Simulation summary

Calculations on a C atom (bonded to 2 O, and to O and Zr of the surface) of intact adsorbed CO2 on bare, unpassivated (-111) surface of the monoclinic polymorph of ZrO2 (coverage = 0.75/nm2) with PBEsol ΔSCF on r2SCAN+rVV10 geometries (remark: not checked against measurements; less sure, as electrons probably drifted into a level that the hole pulls down) yield a XPS chemical shift of C 1s vs. C bonded to 2 O in CO2(g) of -3.02 eV. Calculations on Ca(Al)–Cl(O) in sapphire (Al2O3) (charge-state-specific ground-state geometry) with DD-r2SCAN (remark: the supercell may bias an open shell's anisotropy; not checked against measurements) yield a sensitivity of the defect formation energy to biaxial tensile strain in the (001) plane, charge state +2, electron chemical potential at the VBM of -501 meV/%, a minimum ∂E_form/∂ε over orientations, uniaxial tension along [100] with lateral relaxation, charge state +2, Fermi level at Ev of -229 meV/% and a maximum strain derivative of the defect formation energy over orientations, uniaxial tension along [100], charge state +2, Fermi level at the VBM of -103 meV/%. With optB88-vdW on rev-vdW-DF2 geometries, we obtain for an ordered monolayer of the carboxylic acid C13H26O2 (R-COOH → RCOO* + ½ H2, R = dodecyl) on bare WC(0001), ending in W (packing density 5.47 molecules/nm², 2 per supercell) (remark: not checked against measurements; noisy by about 0.05 eV) a φ (uncoated substrate) of 5.08 eV. With rev-vdW-DF2, we obtain for Al(N(CH3)2)3I adsorbed on Al/Cu-terminated θ-CuAl2(101) a shortest Al-Cu distance (adsorbate Al, surface Cu) of 2.60 Å, a shortest Al-Al bond length at the adsorbate/surface interface of 2.99 Å, a shortest N-Al distance (adsorbate N, surface Al) of 1.97 Å, a length of the longest Al-N bond within the adsorbed species of 2.13 Å, a length of the longest C-N bond within the adsorbed species of 1.50 Å and an Al–I bond length in the adsorbate of 2.69 Å. Calculations on an Se-for-N substitution at a dangling-bond N back-bonded to two Si, near the Si3N4/GaN interface on the polar faces (2.5 Å into amorphous Si3N4 from interface 2 (N face, (000-1), of GaN)) with TASK (remark: one site in one model; shallow levels aren't counted) yield an equilibrium trap charge state with the Fermi level at Ev of GaN of 2 e and a q(EF = E_CBM), GaN of 0.00 e. Calculations on the reaction HBr(g) → Br(surface) + 1/2 H2(g) on initially unpassivated niobium (110) surface with bromine adsorbed to an areal density of 4.3 atoms/nm² (in-plane supercell area: 0.92 nm2) with rev-vdW-DF2//r2SCAN+rVV10 (remark: r2SCAN+rVV10 missed its lab check) yield an average reaction energy from zero to this coverage of -2.71 eV. Calculations on an ordered monolayer of the phosphonic acid C8H19O3P (R-PO(OH)2 → RPO3H* + ½ H2, R = octyl) on uncoated ZrN(100) substrate (packing density 3.82 molecules/nm², 2 per supercell) with optB88-vdW on rev-vdW-DF2 geometries (remark: not checked against measurements; noisy by about 0.05 eV) yield a φ (uncoated substrate) of 2.70 eV. With RPBE//rev-vdW-DF2, we obtain for the reaction Ti(CH2)* → Ti* + CH2* on Si/Ti-terminated C54-TiSi2(131) (axes a < b < c) (remark: this method puts whole depositions too far uphill) a ΔE_rxn (species adsorbed separately) of -0.06 eV. Calculations on Mg on Zn's site next to a vacancy of In in InGaZnO4 (space group P2/m) (with its cations ordered, on the In site with 6 O neighbours at a mean 2.19 Å, net spin 1 μB at charge -2 and 0 μB at charge -3) with r2SCAN meta-GGA (remark: the same atoms are lower as another defect; the pair isn't bound at some charges) yield a ΔQ in the one-dimensional configuration coordinate diagram (-2/-3) of 1.18 amu^½ Å and a largest single-atom relaxation between charge states -2 and -3 of 0.07 Å. Calculations on interstitial O in amorphous In2O3 (at a site where it rests at charge 0 as a peroxide ion, with O bonded to In at 2.16 Å, In at 2.22 Å, and O bonded to In at 2.11 Å, In at 2.33 Å, In at 2.53 Å) with HSE06 hybrid DFT (remark: a learned potential made the glass; not checked against measurements, and a related check on crystals missed; the RPA puts such levels lower in energy; one site in one model) yield an Ec − ε(0/2-) of 0.68 eV. Calculations on molybdenum interstitial in amorphous As2Se3 (q = +4, EF = Eg/2 above the VBM, average of the lowest-energy sites of all cells) with DD-PBE0 on r2SCAN geometries (remark: not checked against measurements; a learned potential made the glass; the guest binds to a flaw of the glass in some cells) yield a solution energy relative to an isolated Mo atom of -3.28 eV. With LAK ΔSCF on r2SCAN geometries, we obtain for an In atom (neighbours O at 2.04, 2.14, 2.16, 2.16 and 2.17 Å; nearest metal Zn at 3.18 Å) in non-crystalline In-Zn oxide of metal composition In:Zn = 2:1 (pristine, quenched model 6) (remark: not checked against measurements; a learned potential made the glass) a ΔEB(In 3d) with respect to the pristine-film In average of 0.08 eV. Calculations on Ta on W's site next to a vacancy of S in 2H-WS2 (space group P63/mmc) (2H polytype, at the measured lattice, charge -1, atom: Ta with 5 S at 2.41 to 2.44 Å and 2 W at 3.04 Å, part of the defect) with r2SCAN ΔSCF (remark: such values missed their lab check, which had only other elements; the frozen core may make Ta's shifts 10 to 20% too large) yield a Ta 4f core-level shift with respect to Ta_W in the -1 charge state of 0.06 eV, an initial-state term of ΔEB(Ta 4f) (reference: Ta on the W site, defect charge -1) of 0.12 eV and a final-state contribution to the Ta 4f core-level shift relative to Ta on the W site in charge state -1 of -0.06 eV. Calculations on a surface Ni atom (bonded to H and 4 Si, and to B of the adsorbate; 0.2 Å above the adsorbate-free surface's top heavy atom) beside intact adsorbed BH3 on clean (010)-oriented NiSi surface (Pnma convention, b shorter than a and c) (coverage = 0.89/nm2) with PBEsol ΔSCF on r2SCAN+rVV10 geometries (remark: its lab check passed, but had no case like this; the thin slab distorts; the surface is metastable, as it has a lower form; its calibration, in a metal, may not carry over) yield a Ni 2p3/2 core-level binding energy relative to EF (calibrated against one experimental peak) of 853.05 eV. With ωB97M-V/SMD//B3LYP-D4, we obtain for silicon–carbon bond scission by the NH2O⁻ ion in water for SiC or SiCO modeled as the cluster Si(OH)F2-CH2SiH3 (microsolvated by 3 extra waters, 1 mol/L etchant, associative route) (remark: this method missed its lab check) a G_rel of the reactant complex (RC) at 25 °C, with the infinitely separated reactants set to zero of -38.9 kJ/mol, a Gibbs energy of the first transition state relative to the separated reactants (2 Si-O bonds form and H transfer, 25 °C) of 61.1 kJ/mol, a ΔG(INT) vs. separated reactants (adduct, 25 °C) of 6.0 kJ/mol, a ΔG of TS2 vs. separated reactants (Si–C cleavage + H transfer, 25 °C) of 72.4 kJ/mol and a Gibbs free energy of the product complex relative to the separated reactants at 25 °C of -124.1 kJ/mol. With r2SCAN-D4//ωB97X-D3(BJ), we obtain for the gas-phase silylation Hf(N(CH3)2)3Cp + SiH4 → Hf(N(CH3)2)3(SiH3) + CpH (remark: not checked against measurements) an enthalpy of activation at 298 K (singlet pathway, from separated reactants) of 212.3 kJ/mol. Calculations on Y on Hf's site in HfO2 (space group Pca21) (charge +1, spin 1, about C1 symmetry, nucleus: O with 2 Hf at 2.11 to 2.14 Å, 1 O at 2.32 Å and 1 Y at 2.37 Å, 4.39 Å from the atom with the most spin) with HSE06 hybrid DFT (remark: a lower, rearranged state exists; the defect's images may have set the spin's place; the electron may be partly the host's own) yield a smallest-magnitude principal value of the ¹⁷O hyperfine tensor of 18.3 MHz, a ¹⁷O principal hyperfine coupling constant (middle by magnitude) of 19.1 MHz, a largest-magnitude principal value of the ¹⁷O hyperfine tensor of -118 MHz and a core-polarization contribution to the ¹⁷O isotropic hyperfine coupling constant of 39.1 MHz. Calculations on Si-Ge bond oxidation by H2O2 + NH3 in water (SiGe, cluster model Si(GeH3)2(OH)-GeH3) (extra explicit H2O: 3, etchant: 1 M and preassociated, oxidation: multistep) with LC-ωPBE-D3(BJ)/SMD//B3LYP-D4 (remark: this method missed its lab check; ωB97M-V's barriers for Ge and SiGe are far above those from measured etch rates) yield an activation free energy at 25 °C (largest rise from the reactants or any earlier minimum) of 83.2 kJ/mol and a log10 of the reaction rate per bond in 1/s from the Eyring equation at 25 °C with the preassociated etchant complex at 1 M of -1.8. With HSE06 ΔSCF on r2SCAN geometries, we obtain for a Ga atom (with a share of the trapped electrons; neighbours O at 1.87, 1.89 and 1.91 Å; nearest metal In at 2.67 Å; 1.78 Å from the defect) at an O vacancy (charge 0; the missing O was bonded to 1 In and 2 Ga; nearest metals In at 1.7 Å, Ga at 1.8 Å, Ga at 2.8 Å, Ga at 3.1 Å and In at 3.3 Å) in amorphous In-Ga oxide (In:Ga = 1:2) (remark: not checked against measurements; a learned potential made the glass; includes a lasting rearrangement of the glass) a ΔEB(Ga 2p) with respect to the pristine-film Ga average of -0.42 eV. With r2SCAN+rVV10//rev-vdW-DF2, we obtain for the reaction Co(Me-amd)2* → Co(CH3NC(CH2)NCH3)(Me-amd)* + H* on Si-terminated CoSi2(111) precovered with 8.1 Cl per nm² (1.49 nm² cell, Me-amd: N,N'-dimethylacetamidinate) (remark: the same calculation in rev-vdW-DF2 missed its lab check on clean surfaces' barriers; the surface itself rearranges; the clean surface was searched harder than the layer; may be bound too weakly, as this method favours another spin; it binds differently on the clean surface) a transition-state energy relative to that on the clean surface, both referenced to the gas phase of 4.36 eV. With r2SCAN meta-GGA, we obtain for an O atom (bonded to 3 In; 3.26 Å from the defect) at interstitial H (charge +1; as a hydroxyl; nearest metals Ga at 2.3 Å, In at 2.6 Å, In at 2.8 Å, Ga at 3.1 Å and In at 3.2 Å) in amorphous In-Ga-Zn-O (In:Ga:Zn = 2:1:1) (remark: not checked against measurements; a learned potential made the glass; includes a lasting rearrangement of the glass; without the cell's charged background, about 0.2 eV higher per unit of positive charge; with the core hole its sign may differ) an initial-state chemical shift of the O 1s binding energy from its mean in the defect-free film of -0.22 eV and an O 1s binding energy shift without final-state effects, relative to the same atom in the absence of the defect of -0.14 eV. With harmonic transition-state theory on RPBE//rev-vdW-DF2, we obtain for the reaction Ru(PhEt)(chd)* + O* → Ru(PhEt)* + cyclo[CH(O)CH2CH2CHCHCH]* on Ru(0001) precovered with 5.0 O per nm² (1.59 nm² cell, PhEt: ethylbenzene, chd: 1,3-cyclohexadiene) (remark: the barrier may be too high, as the path starts above the reactants' lowest state; the path may rise further; only an estimate, as no saddle converged; may be too fast, as any rise to the separated fragments isn't counted) a log10 k_fwd (s⁻¹ per site, unit coverages) at 200 °C of -13.4, a log10 k_fwd (s⁻¹ per site, unit coverages) at 300 °C of -8.4 and a log10 k_fwd (s⁻¹ per site, unit coverages) at 400 °C of -4.8. With DD-RSH-CAM, we obtain for the Gd(Pb) defect in antiferroelectric ZrPbO3 (4h lattice site, first shell of 8 O atoms, mean neighbour separation 2.73 Å) (remark: this charge state isn't settled) a r_min(Gd–O), charge state q = +1 of 2.38 Å, a Δr(Gd) from the lattice site, q = +1 of 0.02 Å, a r_min(Gd–O), charge state q = -1 of 2.29 Å and a Δr(Gd) from the lattice site, q = -1 of 0.15 Å. With DD-PBE0 on HSE06 geometries, we obtain for Ge(Si)–P(Si) in beta-Si3N4 (space group P63/m) (charge 0, spin 1/2, about C1 symmetry, nucleus: P with 4 N at 1.57 to 1.67 Å, part of the defect, 3.07 Å from the atom with the most spin) (remark: this charge is never the stable one) a local spin population from Voronoi analysis of 0.049 electrons.